Simulation summary

Compound, Symmetry, Method, Spin splitting of the valence band [meV], Valence-band spin-splitting strength αv [eV Å], SOC-induced conduction-band spin splitting [meV], Conduction band spin splitting parameter αc [eV Å]
Na2CoAgH6, P-3m1, r²SCAN with spin–orbit coupling, 0.00, 0.00, 0.00, 0.00
C18H15AgN4O4, P-1, r²SCAN with spin–orbit coupling, 0.00, 0.00, 0.00, 0.00
C16H14N2O10, P-1, r²SCAN with spin–orbit coupling, 0.00, 0.00, 0.00, 0.00
KPdAsS4, I4/mcm, r²SCAN with spin–orbit coupling, 0.00, 0.00, 0.00, 0.00
lanthanum sulfide, P21/m, r²SCAN with spin–orbit coupling, 0.00, 0.00, 0.00, 0.00
layered double perovskite Cs4CdSb2Cl12, -, r²SCAN with spin–orbit coupling, 0.00, 0.00, 0.00, 0.00
Tl5AtCl4, C2/m, r²SCAN with spin–orbit coupling, 0.00, 0.00, 0.00, 0.00
mercury(I) perrhenate, P21/c, r²SCAN with spin–orbit coupling, 0.00, 0.00, 0.00, 0.00
ScPSe2S2, P-1, r²SCAN with spin–orbit coupling, 0.00, 0.00, 0.00, 0.00
C15H17AgN2O2S, P-1, r²SCAN with spin–orbit coupling, 0.00, 0.00, 0.00, 0.00
(ClO2)SbF6, P2/c, r²SCAN with spin–orbit coupling, 0.00, 0.00, 0.00, 0.00
C6H6O5S, P21/c, r²SCAN with spin–orbit coupling, 0.00, 0.00, 0.00, 0.00